Simulation summary

Formula  System  Functional  Remark  Result
regular Si–O bond near the SiO₂/Si₀.₅Ge₀.₅(001) interface, with the Si₀.₅Ge₀.₅ strained to Si  0.8 Å into the amorphous SiO2 from interface 1, total charge 0, reaction: Si-O + H2 → Si-H + H-O  r2SCAN meta-GGA  one path at one site in one model; not checked against measurements  activation energy of the forward reaction 3.06 eV; activation energy for the reverse reaction, Ea,r 0.69 eV; ΔE_rxn 2.37 eV
the aqueous cleavage of the Hf-N bond of Hf(OH)3-NHHf(OH)3 (a cluster model of the oxidised surface of a nitride of Hf) by OH⁻  3 further explicit waters, etchant at 1 mol/L, hydrolysis  ωB97M-V/SMD//B3LYP-D4  this method missed its lab check; the metal has fewer neighbors than in many solids, so may react far more easily than its film; the metal may hold too few waters; ωB97M-V's barriers on metals are below measured ones; forms with a further bridge, which can be much lower, were left out  free energy of activation ΔG_act (25 °C, max. rise from reactants or any prior minimum) 60.1 kJ mol⁻¹; log10 of the Eyring rate constant per bond (s⁻¹) at 25 °C and 1 M etchant 2.3
bare Mo(110)  ordered monolayer of the thiol C6HF5S (R-SH → RS* + ½ H2, R = pentafluorophenyl), 4.09 molecules per nm², 2 per cell  optB88-vdW on rev-vdW-DF2 geometries  this kind of calculation missed its lab check; such changes were mostly too negative; noisy by about 0.05 eV  work function change upon coating 0.28 eV
non-crystalline In-Ga oxide of metal composition In:Ga = 3:1  O atom (bonded to 3 In and 1 Ga; 2.72 Å from the defect) at an O vacancy holding one H (charge +1; as H on metal; the missing O was bonded to 3 In and 1 Ga; nearest metals Ga at 1.8 Å, In at 2.2 Å, In at 2.3 Å, In at 2.8 Å and Ga at 3.4 Å)  LAK on r²SCAN geometries  such values missed their lab check; a learned potential made the glass  ¹⁷O QCC (C_Q) 2.19 MHz